formula	system	theory	remark	E(parent bulk) − E(monoclinic P21/c bulk) [meV per cation]
a free-standing (101) film of 8 cation layers cut from polar orthorhombic (Pca21) ZrO2	polar axis c, with 1 × (O replaced by NH) on each face per 37 Å² cell	r2SCAN+rVV10	not checked against measurements	34.8